First-principles data

When Mg2P (Fm-3m) (wavelength: 532, thickness: 10) is calculated with DFT (PBEsol), the contrast of the reflectance between polarisations at 532 nm is 0 points.